Task: estimate the DFT-r2SCAN result for a Ga vacancy with added 2 H near the interface of Al2O3 on As-terminated In0.5Ga0.5As(001) (5.4 Å deep in In<sub>0.5</sub>Ga<sub>0.5</sub>As, interface 1, top As-terminated In<sub>0.5</sub>Ga<sub>0.5</sub>As(001)/Al<sub>2</sub>O<sub>3</sub> interface) (remark: one site in one model; one charge is only metastable; the same calculation in HSE06 missed its lab check).
Answer: trap energy E<sub>T</sub> − E<sub>V</sub> for the +1/0 transition, with respect to the In<sub>0.5</sub>Ga<sub>0.5</sub>As valence band -0.25 eV, trap energy E<sub>T</sub> − E<sub>V</sub> for the +1/-1 transition, with respect to the In<sub>0.5</sub>Ga<sub>0.5</sub>As valence band -0.20 eV and trap energy E<sub>T</sub> − E<sub>V</sub> for the 0/-1 transition, with respect to the In<sub>0.5</sub>Ga<sub>0.5</sub>As valence band -0.15 eV